r2SCAN predicts that the (011) surface of MgGaAlO4 (Imma) has a surface formation energy of 2.11 J/m². r2SCAN gives CsCl-type CaPd (221) (#221) a surface formation energy of 0.88 J/m². r2SCAN gives PaTc3B2 (21-30) (#191) a surface formation energy of 2.22 J/m². r2SCAN gives β-Nb2N (10-10) (#162) a surface formation energy of 2.85 J/m². r2SCAN predicts that RhCuAl2 (112) (#67) has a surface formation energy of 1.93 J/m². r2SCAN gives Ag13Ta12N11 (0001) (#187) a surface formation energy of 0.88 J/m². r2SCAN gives MoZn4In7Sn4P15Cl (011) (#1) a surface formation energy of 0.65 J/m². r2SCAN gives the (310) surface of Sr3SbBr3 (Pm-3m) a surface formation energy of 0.37 J/m². r2SCAN predicts that La3Pd4Zn7 (112) (#12) has a surface formation energy of 0.97 J/m². r2SCAN predicts that TaW3Ir4Pt4 (10-1) (#12) has a surface formation energy of 2.43 J/m². r2SCAN predicts that the (310) surface of Hf4ZrC4 (I4/m) has a surface formation energy of 2.01 J/m². r2SCAN predicts that HgBe3Te4 (103) (#121) has a surface formation energy of 0.46 J/m². r2SCAN predicts that Pt2Ga3Ge (110) (#224) has a surface formation energy of 1.09 J/m². r2SCAN gives KLiTlGaF6 (110) (#216) a surface formation energy of 0.37 J/m². r2SCAN predicts that the (010) surface of CaAl2ThO6 (Pmc21) has a surface formation energy of 1.55 J/m². r2SCAN gives the (0001) surface of LiZr2N3 (R3m) (remark: may be polar) a surface formation energy of 0.97 J/m².